Calculated properties

Ag2Al2SSe3 (space group C2) was studied in PBEsol, where its E$_{onset}$ (α = 10 μm⁻¹) equals 2.853 eV, its reflectivity R(λ = 589 nm) equals 25.18 %, its n at 589 nm equals 3.003, its Im(ñ) at 589 nm equals 0.180, its n at 193 nm equals 2.163 and its Im(ñ) at 193 nm equals 2.028.

SrLu$_2$F$_8$ (space group #12) was studied in r²SCAN, where its E$_{onset}$ (α = 10 μm⁻¹) equals 8.521 eV, its reflectivity R(λ = 589 nm) equals 5.020 %, its n at 589 nm equals 1.577, its Im(ñ) at 589 nm equals 0.000, its n at 193 nm equals 1.712 and its Im(ñ) at 193 nm equals 0.000.

Within optB88-vdW, SnGe2Si5 (space group I-42m) is found to have an E$_{onset}$ (α = 10 μm⁻¹) of 1.772 eV, a reflectivity R(λ = 589 nm) of 48.34 %, a n at 589 nm of 5.221, an Im(ñ) at 589 nm of 1.312, a n at 193 nm of 0.772 and an Im(ñ) at 193 nm of 2.390.

Within r²SCAN, Rb$_5$CuO$_2$Te (space group #123) is found to have an E$_{onset}$ (α = 10 μm⁻¹) of 2.833 eV, a reflectivity R(λ = 589 nm) of 11.67 %, a n at 589 nm of 2.038, an Im(ñ) at 589 nm of 0.003, a n at 193 nm of 1.354 and an Im(ñ) at 193 nm of 1.113.

Within HSE06, Hg$_2$Be$_3$Se$_3$Te$_2$ (space group #8) is found to have an E$_{onset}$ (α = 10 μm⁻¹) of 2.626 eV, a reflectivity R(λ = 589 nm) of 26.49 %, a n at 589 nm of 3.104, an Im(ñ) at 589 nm of 0.214, a n at 193 nm of 2.535 and an Im(ñ) at 193 nm of 2.031.

Within PBEsol, Mg3BeGe4P8 (space group C2) is found to have an E$_{onset}$ (α = 10 μm⁻¹) of 2.043 eV, a reflectivity R(λ = 589 nm) of 37.44 %, a n at 589 nm of 4.077, an Im(ñ) at 589 nm of 0.542, a n at 193 nm of 1.519 and an Im(ñ) at 193 nm of 2.559.

Within r²SCAN, ZnCdSe2 (space group Pmn21) is found to have an E$_{onset}$ (α = 10 μm⁻¹) of 2.927 eV, a n at 193 nm of 2.239 and an Im(ñ) at 193 nm of 1.681.

Hg$_2$Mg$_3$Se$_3$Te$_2$ (space group #8) was studied in HSE06, where its E$_{onset}$ (α = 10 μm⁻¹) equals 2.392 eV, its reflectivity R(λ = 589 nm) equals 23.92 %, its n at 589 nm equals 2.878, its Im(ñ) at 589 nm equals 0.306, its n at 193 nm equals 2.140 and its Im(ñ) at 193 nm equals 1.780.

Bi$_4$SnSiO$_{10}$ (space group #8) was studied in evGW@r2SCAN, where its E$_{onset}$ (α = 10 μm⁻¹) equals 4.852 eV, its reflectivity R(λ = 589 nm) equals 12.96 %, its n at 589 nm equals 2.125, its Im(ñ) at 589 nm equals 0.000, its n at 193 nm equals 2.671 and its Im(ñ) at 193 nm equals 1.253.

Within r2SCAN-L, MgSnGeO$_3$ (space group #8) is found to have an E$_{onset}$ (α = 10 μm⁻¹) of 2.625 eV, a reflectivity R(λ = 589 nm) of 20.06 %, a n at 589 nm of 2.622, an Im(ñ) at 589 nm of 0.000, a n at 193 nm of 1.806 and an Im(ñ) at 193 nm of 1.270.

Within rev-vdW-DF2, In$_2$Ga$_2$Te$_5$S (space group #8) is found to have an E$_{onset}$ (α = 10 μm⁻¹) of 1.317 eV, a reflectivity R(λ = 589 nm) of 40.73 %, a n at 589 nm of 3.852, an Im(ñ) at 589 nm of 1.566, a n at 193 nm of 1.188 and an Im(ñ) at 193 nm of 2.231.

AlInGa2O6 (space group P3_1) was studied in PBEsol, where its E$_{onset}$ (α = 10 μm⁻¹) equals 3.731 eV, its reflectivity R(λ = 589 nm) equals 9.887 %, its n at 589 nm equals 1.917, its Im(ñ) at 589 nm equals 0.000, its n at 193 nm equals 1.880 and its Im(ñ) at 193 nm equals 0.446.

Mg$_2$CdS$_2$Se (space group #36) was studied in SCAN, where its E$_{onset}$ (α = 10 μm⁻¹) equals 3.972 eV, its reflectivity R(λ = 589 nm) equals 15.42 %, its n at 589 nm equals 2.293, its Im(ñ) at 589 nm equals 0.000, its n at 193 nm equals 2.432 and its Im(ñ) at 193 nm equals 1.392.

Ba$_3$P$_2$S$_8$ (barium orthothiophosphate) (space group #164) was studied in PBEsol, where its E$_{onset}$ (α = 10 μm⁻¹) equals 3.187 eV, its reflectivity R(λ = 589 nm) equals 21.82 %, its n at 589 nm equals 2.753, its Im(ñ) at 589 nm equals 0.004, its n at 193 nm equals 2.224 and its Im(ñ) at 193 nm equals 1.588.

KAu$_2$AsSe$_4$ (space group #23) was studied in TASK, where its E$_{onset}$ (α = 10 μm⁻¹) equals 2.247 eV, its reflectivity R(λ = 589 nm) equals 23.65 %, its n at 589 nm equals 2.845, its Im(ñ) at 589 nm equals 0.349, its n at 193 nm equals 2.027 and its Im(ñ) at 193 nm equals 1.151.

Within MS-PBEl, Al2SeSTe (space group Cc) is found to have an E$_{onset}$ (α = 10 μm⁻¹) of 3.308 eV, a reflectivity R(λ = 589 nm) of 19.28 %, a n at 589 nm of 2.566, an Im(ñ) at 589 nm of 0.000, a n at 193 nm of 2.162 and an Im(ñ) at 193 nm of 2.004.

Al$_4$Ga$_2$AsP$_5$ (space group #1) was studied in HSE06, where its E$_{onset}$ (α = 10 μm⁻¹) equals 3.611 eV, its reflectivity R(λ = 589 nm) equals 25.45 %, its n at 589 nm equals 3.036, its Im(ñ) at 589 nm equals 0.000, its n at 193 nm equals 2.020 and its Im(ñ) at 193 nm equals 3.047.

Within r²SCAN, Ba$_4$Sn$_3$TeS$_{12}$ (space group #6) is found to have an E$_{onset}$ (α = 10 μm⁻¹) of 2.485 eV, a reflectivity R(λ = 589 nm) of 26.25 %, a n at 589 nm of 3.070, an Im(ñ) at 589 nm of 0.294, a n at 193 nm of 2.044 and an Im(ñ) at 193 nm of 2.101.

Li$_4$HfTi$_3$Rh$_4$Pb$_4$ (space group #215) was studied in LAK, where its E$_{onset}$ (α = 10 μm⁻¹) equals 1.522 eV, its reflectivity R(λ = 589 nm) equals 55.88 %, its n at 589 nm equals 4.914, its Im(ñ) at 589 nm equals 3.094, its n at 193 nm equals 1.399 and its Im(ñ) at 193 nm equals 2.211.

Within mBEEF, Sr$_3$Ta$_2$O$_8$ (space group #166) is found to have an E$_{onset}$ (α = 10 μm⁻¹) of 6.148 eV, a reflectivity R(λ = 589 nm) of 9.559 %, a n at 589 nm of 1.895, an Im(ñ) at 589 nm of 0.000, a n at 193 nm of 2.964 and an Im(ñ) at 193 nm of 0.603.

BaCaAl$_4$O$_8$ (space group #6) was studied in PBEsol, where its E$_{onset}$ (α = 10 μm⁻¹) equals 5.251 eV, its reflectivity R(λ = 589 nm) equals 9.972 %, its n at 589 nm equals 1.923, its Im(ñ) at 589 nm equals 0.000, its n at 193 nm equals 2.277 and its Im(ñ) at 193 nm equals 0.342.

Within r²SCAN, MgZn$_2$Se$_2$S (space group #8) is found to have an E$_{onset}$ (α = 10 μm⁻¹) of 3.793 eV, a reflectivity R(λ = 589 nm) of 18.38 %, a n at 589 nm of 2.501, an Im(ñ) at 589 nm of 0.000, a n at 193 nm of 2.253 and an Im(ñ) at 193 nm of 1.945.

Within HSE06, LiTiIrSn (space group #216) is found to have an E$_{onset}$ (α = 10 μm⁻¹) of 2.220 eV, a reflectivity R(λ = 589 nm) of 44.81 %, a n at 589 nm of 5.048, an Im(ñ) at 589 nm of 0.075, a n at 193 nm of 2.510 and an Im(ñ) at 193 nm of 2.303.

Within PBEsol, chalcopyrite copper gallium telluride (space group #122) is found to have an E$_{onset}$ (α = 10 μm⁻¹) of 1.283 eV, a reflectivity R(λ = 589 nm) of 35.95 %, a n at 589 nm of 3.392, an Im(ñ) at 589 nm of 1.377, a n at 193 nm of 1.376 and an Im(ñ) at 193 nm of 2.203. As measured, CuGaTe2 (I-42d) has a refractive index of 2.83 (at 2480 nm).